Calculated properties

Formula & Symmetry & Case & Theory & Remark & Surface energy γ [J/m2] \\
\hline
Sc₇HfAg₄Ga₄ (211) & P-43m & - & DFT (r2SCAN) & - & 1.49 \\
ThRuInH₂ (10-12) & P6₃/mmc & - & DFT-PBEsol & - & 1.09 \\
K₄AgBiSe (001) & Imma & - & r2SCAN+rVV10 & - & 0.38 \\
tetragonal AgO (110) & - & - & DFT (r2SCAN) & - & 0.83 \\
Pa5N7Te3 & P4/nmm & (001) surface & DFT (r2SCAN) & - & 0.07 \\
CdS2 & Pnnm & (010) surface & r2SCAN+rVV10 & - & 0.50 \\
SrErPt₄ (100) & F-43m & different surface termination & DFT (r2SCAN) & - & 1.42 \\
Sr₃Mg₈Rh₄ (111) & Fm-3m & - & DFT (r2SCAN) & - & 0.77 \\
Ti₂TaN₃ (001) & Immm & - & DFT (r2SCAN) & - & 1.45 \\
FeV₃N₄ (20-21) & P6₃/mmc & - & DFT (r2SCAN) & - & 2.70 \\
La₂SnO (001) & P2₁/c & - & DFT (r2SCAN) & - & 0.80 \\
Ti₃Fe₂Co₄GaGe₂ (0001) & P3m1 & - & DFT (r2SCAN) & - & 2.13 \\
LiPdBi (0001) & P6₃/mmc & - & r2SCAN+rVV10 & - & 0.65 \\
Ta₃Re₄Al (103) & I4/mmm & - & DFT-PBEsol & - & 3.54 \\
Zr₂Ni₃Si₅ (130) & Ibam & ISPIN = 1 & DFT (r2SCAN) & - & 1.54 \\
MoO₃ (100) & I23 & - & DFT (r2SCAN) & may be polar & 1.66 \\